Computed values

monoclinic Mg6Be24Se25S5 (space group #6) was studied in r2SCAN+rVV10, harmonic, where its r2SCAN frequency of the highest-lying Γ phonon before the LO-TO correction equals 616 cm⁻¹, its r2SCAN frequency of the lowest optical mode at Γ (negative values denote imaginary frequencies) equals 18 cm⁻¹, its mode-averaged phonon frequency ω_avg from the r2SCAN meta-GGA equals 305 cm⁻¹, its E_ZPE (r2SCAN) equals 56.8 meV/atom, its ω_upper/ω_lower of the lowest phonon gap (r2SCAN, 1 if none) equals 1.02 and its maximum phonon frequency (r2SCAN) equals 618 cm⁻¹.